Crystal; Symmetry; System; Functional; Remark; Result
Sr₂Au; Pnnm; (001) slab, 6.7 Å thick layer; BLYP; -; work function φ 2.48 eV
La₄Ag₃Sn; I4/mmm; -; r2SCAN+SOC; -; density of states N(E) averaged over approximately EF ± 0.4 eV 0.968 states/eV per atom
Sr₂Ag₄GaSn₃; C222; -; r2SCAN-L; -; density of states N(E) averaged over approximately EF ± 0.4 eV 0.461 states/eV per atom
Zr₂TiGeO₈; Cmmm; oxygen-site phosphorus (next to 1 Ge and 2 Zr), 1 out of 32; DFT (PBEsol); -; substitution energy E_sub 6.99 eV
WCrMn₄; F-43m; chromium-site nickel, 1 out of 4; DFT (PBEsol); -; substitution energy E_sub 0.01 eV
Y₃ZnN; Cmcm; (100) slab, 7.0 Å thick layer; DFT (PBEsol); -; surface energy γ 1.22 J/m^2
Zr₂CoNiPd₂Ge₃; Amm2; -; r2SCAN meta-GGA; -; average distance between Ni and its 10 nearest neighbours 2.673 Å
Sr₂Ca₆Ir; Fm-3m; iridium-site copper, 1 out of 4; HSE06 hybrid DFT; doubtful; substitution energy E_sub 1.17 eV
Al2PSb; I-42d; (110) surface, 4.1 Å film; DFT-LDA; doubtful: it includes the strain energy of another functional's geometry; surface energy γ 0.71 J/m^2
Ca3InN3; P63/m; (0001) surface, 5.0 Å film; rMS-RPBEl; -; computed band-gap energy 1.29 eV
Ti₂Si₃; P6₃/mmc; titanium-site tungsten, 1 out of 16; r2SCAN meta-GGA; -; density of states N(E) averaged over approximately EF ± 0.4 eV 0.518 states/eV per atom
NbN; I41md; (110) surface, 4.1 Å film; r2SCAN meta-GGA; -; "mean distance to the closest neighbouring atom 2.082 Å; slab thickness between the outermost nuclei 2.872 Å; min. internuclear distance 2.050 Å"
Ca3Pd8Au; R3m; Cu substituting for Au, 1 in 4; r2SCAN+SOC; doubtful: it includes the strain energy of another functional's geometry; substitution energy E_sub 0.83 eV
SrAl2Te4; I422; -; HSE06 hybrid DFT; -; "a-axis length 8.368 Å; lattice parameter c 6.692 Å; crystal density 4.621 g cm⁻³; mean distance to the closest neighbouring atom 2.756 Å; min. internuclear distance 2.628 Å"
CdHfF6; Fm-3m; (001) surface, 8.4 Å film; rev-vdW-DF2; doubtful: it includes the strain energy of another functional's geometry; surface energy γ 0.31 J/m^2
Rh₂Pd; I4/mmm; rhodium-site ruthenium, 1 out of 18; OFR2; -; density of states N(E) averaged over approximately EF ± 0.4 eV 1.570 states/eV per atom